O vacancy close to the o-Hf₀.₅Zr₀.₅O₂(100)/a-Al₂O₃ heterointerface, distance to interface 2 = 0.1 Å, in a-Al₂O₃, nearest neighbors 2 × Al, 1 × Hf, 1 × Zr by TASK (remark: one site in one model; a broken-symmetry spin state; the same calculation in HSE06 missed its lab check) → effective correlation energy U_eff at charge state -1 0.33 eV
near-interface V_O, a-Al₂O₃ on bixbyite In₂O₃(001), 3.0 Å from interface 1 in a-Al₂O₃, coordinated by 3 Al by TASK (remark: one site in one model; not converged with the cell's size; a lower structure may be missing; the same calculation in HSE06 missed its lab check) → effective correlation energy U_eff at charge state +1 -2.05 eV
interstitial O near the interface of monoclinic HfO2(001) on amorphous SiO2, 5.1 Å into the monoclinic HfO2 from interface 2, bonded to 3 Hf + 1 O at charge +2, bonded to 3 Hf at charge -2 by HISS (remark: one site in one model; the defect moves or rebonds away from this site; not converged with the cell's size; the same calculation in HSE06 missed its lab check) → effective correlation energy U_eff at charge state +1 -0.73 eV
near-interface V_In at the cation-terminated In₀.₅Ga₀.₅As(001)/Al₂O₃ interface, within the In₀.₅Ga₀.₅As layer, 0.3 Å from its lower (001) face (cation-terminated) adjoining Al₂O₃ at interface 2, first shell 2 As + 3 O by r2SCAN meta-GGA (remark: one site in one model; includes a wider rearrangement of the stack; not converged with the cell's size; the same calculation in HSE06 missed its lab check) → effective correlation energy U_eff at charge state -2 -0.48 eV
near-interface Si vacancy, HfO₂/SiO₂ on (001) Si, 4-fold Si-coordinated site in Si, 4.4 Å away from interface 1, where the upper Si(001) face meets SiO₂ by TASK (remark: one site in one model; a nearby site is lower; a lower state of another sort isn't counted; a broken-symmetry spin state; the same calculation in HSE06 missed its lab check) → effective correlation energy U_eff at charge state 0 0.59 eV
one N atom replacing one O atom in amorphous Ga-Zn oxide (Ga:Zn atomic ratio 2:1), averaged over sites by HSE06 (relaxed in HSE06) (remark: a learned potential made the glass; not checked against measurements, and a related check on crystals missed) → effective Hubbard correlation energy U of the defect 0.09 eV
a Si vacancy near the interface of SiO2 on relaxed Si0.25Ge0.75(001), 0.2 Å into the amorphous SiO2 from interface 1, at a site bonded to 2 O + 2 Si by HSE06 hybrid DFT (remark: one site in one model; the defect moves or rebonds away from this site; includes a wider rearrangement of the stack; not converged with the cell's size; this method missed its lab check) → effective correlation energy U_eff at charge state -1 -0.42 eV
N_O centre near the interface of Al₂O₃-capped GaN(0001), z = 1.1 Å into the a-Al₂O₃ from interface 1, GaN Ga face (0001) against amorphous Al₂O₃, coordinated by 2 Al and 1 Ga by TASK (remark: one site in one model; includes a wider rearrangement of the stack; its depth differs with its charge; the same calculation in HSE06 missed its lab check) → effective correlation energy U_eff at charge state +1 -1.93 eV, effective correlation energy U_eff at charge state 0 2.79 eV
missing N atom near the interface of a SiO₂ film on GaN(11̄00), 4.4 Å deep in GaN, measured from interface 1, 4-fold coordinated by Ga by TASK (remark: one site in one model; the same calculation in HSE06 missed its lab check) → effective correlation energy U_eff at charge state +2 -0.12 eV, effective correlation energy U_eff at charge state +1 2.64 eV, effective correlation energy U_eff at charge state 0 0.11 eV
near-interface V_O, amorphous Al₂O₃ on 1L WSe₂, 3.8 Å from interface 2 in a-Al₂O₃, coordinated by 3 Al by TASK (remark: one site in one model; a nearby site is lower; a lower state of another sort isn't counted; not converged with the cell's size; a lower structure may be missing; the same calculation in HSE06 missed its lab check) → effective correlation energy U_eff at charge state +1 -0.97 eV
interstitial O near the interface of amorphous SiO2 on amorphous InGaZnO4, 1.8 Å into the amorphous SiO2 from interface 1, bonded to 2 Si at charge +2, bonded to 2 Si at charge -2 by HSE06 hybrid DFT (remark: one site in one model; includes a wider rearrangement of the stack; the defect moves or rebonds away from this site; not converged with the cell's size; this method missed its lab check) → effective correlation energy U_eff at charge state 0 1.48 eV
C_Si defect near the SiO₂/4H-SiC interface, polar-face model 3, in 4H-SiC, 1.6 Å from C-face SiO₂/4H-SiC(0001̄) interface 2, site coordinated by 4 C by r2SCAN meta-GGA (remark: one site in one model; the same calculation in HSE06 missed its lab check) → effective correlation energy U_eff at charge state +1 0.25 eV, effective correlation energy U_eff at charge state 0 3.10 eV
oxygen vacancy near the a-ZrO₂/a-SiO₂ interface, site in the amorphous SiO₂ film, 0.3 Å off interface 2, bonds to 1 silicon and 2 zirconium by r2SCAN meta-GGA (remark: one site in one model; includes a wider rearrangement of the stack; the same calculation in HSE06 missed its lab check) → effective correlation energy U_eff at charge state +1 -2.10 eV
interstitial H near the interface of amorphous Al2O3 on ZnO(11-20), host a-Al₂O₃, depth from interface 1: 1.9 Å, bonded neighbors: 1 O at q = +1, 1 Al at q = -1 by TASK (remark: one site in one model; the same calculation in HSE06 missed its lab check) → effective correlation energy U_eff at charge state 0 -4.04 eV
interstitial H atom in the vicinity of the a-ZrO₂/a-Al₂O₃ interface, host a-ZrO₂, depth from interface 2: 1.6 Å, bonded neighbors: 1 O at q = +1, 2 Zr at q = -1 by HSE06 hybrid DFT (remark: one site in one model; the H stays a proton, with its electrons on the stack's own atoms; its depth differs with its charge; this method missed its lab check) → effective correlation energy U_eff at charge state 0 -2.58 eV
interstitial Cl atom in the vicinity of the a-Al₂O₃/a-InGaZnO₄ interface, defect bonded to 1 Ga and 1 Zn at q = +1 and to 1 Ga and 1 Zn at q = -1, located in amorphous InGaZnO₄ 0.9 Å from interface 1 by TASK (remark: one site in one model; includes a wider rearrangement of the stack; involves a charge at which the stack's own anions bond to each other; the defect moves or rebonds away from this site; not converged with the cell's size; the same calculation in HSE06 missed its lab check) → effective correlation energy U_eff at charge state 0 -0.75 eV